Simulation summary

InCu2SeS2 (Cc) by PET-OMAD-S (machine-learned potential) → average volume per atom 20 Å³/atom
C10H10Cl4N2Zn (P21/c) by CAM-B3LYP → calculated energy gap 6.4 eV
Hg3CdS2Te2 (R3m), +2% uniaxial strain along [1-100] by r²SCAN → average volume per atom 31 Å³/atom
PbSe2 (Pbcn) by GW (G0W0@r2SCAN) → calculated energy gap 0.6 eV